Relaxed structures from a DFT study of Y on Hf's site in HfZrO4 (P-1)

They can include metastable forms and reference structures, such as a clean host or a free molecule. Learned potentials proposed many of the starting structures, and made any amorphous part.

A periodic cell (Hf11O48YZr12, charge +1), relaxed in r2SCAN with forces of up to 0.36 eV/Å left:
72
Lattice="-6.0065 5.1987 -5.2178 -6.0416 -5.2094 -5.2139 -3.3502 0.0228 10.493" pbc="T T T"
O -8.571 -0.909 -7.007
O -9.129 1.753 -6.848
Zr -10.391 0.045 -6.688
Hf -7.396 -2.416 -6.275
O -10.97 -1.339 -5.285
O -6.376 -3.985 -5.151
O -11.207 1.264 -5.079
O -6.275 1.32 -5.11
O -8.17 3.343 -4.547
O -8.133 -1.771 -4.363
Hf -9.847 -2.844 -4.092
Y -4.772 -2.735 -4.092
Hf -9.9 2.458 -3.967
Zr -6.968 -0.194 -3.688
Zr -12.061 -0.243 -3.643
O -8.702 0.879 -3.469
O -10.481 -1.36 -2.686
O -5.311 3.865 -2.734
O -5.422 -1.251 -2.601
O -5.842 1.382 -2.496
O -5.886 -3.955 -2.429
O -10.969 1.359 -2.42
O -7.667 4.238 -1.856
O -12.808 -0.943 -1.801
O -7.712 -0.908 -1.776
O -2.466 -0.818 -1.781
Zr -9.397 0.199 -1.478
Zr -4.238 0.22 -1.492
Zr -14.486 0.258 -1.445
Hf -6.46 -2.373 -1.068
Hf -6.505 2.765 -1.063
O -8.192 1.706 -0.774
O -3.087 1.764 -0.776
O -8.139 -3.517 -0.749
O -10.023 -1.292 -0.066
O -4.862 -1.309 -0.049
O -5.391 1.253 0.137
O -10.484 1.265 0.201
O -7.203 -1.733 0.808
O -12.405 -1.593 0.844
O -7.229 3.494 0.802
Hf -8.913 -2.817 1.125
Hf -8.915 2.398 1.124
Zr -0.954 -0.249 1.473
Zr -11.056 -0.257 1.606
Zr -6.047 -0.208 1.561
O -2.665 0.818 1.793
O -7.722 0.906 1.85
O -7.721 -4.28 1.869
O -12.565 1.21 2.262
O -9.562 -1.331 2.53
O -9.537 3.871 2.54
O -4.467 -1.341 2.586
O -10.033 -3.797 2.77
O -9.983 1.372 2.784
O -4.926 1.354 2.782
O -6.804 -0.945 3.438
Zr -8.455 0.24 3.779
Zr -3.331 0.225 3.757
Hf -10.597 2.885 4.106
Hf -5.588 -2.373 4.244
Hf -5.562 2.833 4.183
O -7.245 1.721 4.518
O -7.182 -3.619 4.569
O -3.952 -1.269 5.148
O -9.248 -1.187 5.136
O -9.122 3.941 5.157
O -4.452 1.314 5.381
O -6.276 -1.596 6.025
Hf -8.032 2.401 6.362
Zr -5.118 -0.162 6.786
O -6.843 0.958 7.112

A periodic cell (Hf11O48YZr12, charge +1), relaxed in r2SCAN with forces of up to 0.31 eV/Å left:
72
Lattice="-6.0065 5.1987 -5.2178 -6.0416 -5.2094 -5.2139 -3.3502 0.0228 10.493" pbc="T T T"
O -8.555 -0.94 -7.005
Zr -10.25 0.206 -6.734
Hf -7.376 -2.403 -6.292
Hf -7.312 2.783 -6.314
O -9.018 1.693 -5.993
O -10.939 -1.318 -5.321
O -6.292 -3.967 -5.143
O -11.359 1.257 -5.075
O -6.247 1.294 -5.072
O -8.093 3.511 -4.474
O -8.151 -1.761 -4.401
Hf -9.765 2.366 -4.151
Hf -9.85 -2.83 -4.118
Y -4.724 -2.746 -4.074
Zr -12.051 -0.251 -3.688
Zr -6.943 -0.226 -3.687
O -8.599 0.91 -3.366
O -10.471 -1.382 -2.708
O -5.342 3.875 -2.724
O -5.419 -1.275 -2.602
O -10.91 1.317 -2.522
O -5.724 1.382 -2.477
O -5.881 -3.883 -2.428
O -2.554 -1.019 -1.956
O -7.698 -0.93 -1.77
O -7.669 4.278 -1.78
O -12.714 -0.837 -1.709
Zr -9.351 0.18 -1.472
Zr -4.273 0.143 -1.447
Zr -14.411 0.276 -1.418
Hf -6.479 -2.413 -1.051
Hf -6.456 2.808 -1.074
O -8.183 -3.491 -0.755
O -3.046 1.669 -0.85
O -8.169 1.709 -0.745
O -10.025 -1.288 -0.061
O -4.88 -1.305 -0.068
O -5.378 1.249 0.146
O -10.502 1.282 0.153
O -7.202 -1.742 0.835
O -7.225 3.464 0.832
O -12.321 -1.815 0.914
Hf -8.915 -2.781 1.131
Hf -8.896 2.328 1.154
Zr -0.899 -0.188 1.525
Zr -11.146 -0.235 1.607
Zr -6.009 -0.234 1.564
O -2.636 0.886 1.834
O -7.759 -4.313 1.861
O -7.728 0.845 1.859
O -12.801 0.884 1.913
O -4.386 -1.379 2.509
O -9.554 -1.372 2.561
O -9.478 3.842 2.572
O -10.067 -3.85 2.775
O -10.017 1.335 2.795
O -4.935 1.34 2.774
O -6.707 -0.948 3.463
Zr -3.342 0.226 3.732
Zr -8.407 0.199 3.816
Hf -5.464 -2.48 4.014
Hf -5.55 2.809 4.181
O -7.302 1.813 4.443
O -7.176 -3.399 4.479
O -9.269 -1.212 5.142
O -4.175 -1.331 5.214
O -9.084 3.939 5.167
O -4.431 1.291 5.377
O -6.837 -0.461 5.97
Hf -8.09 2.497 6.324
Zr -4.923 -0.153 6.846
O -6.93 0.688 6.924
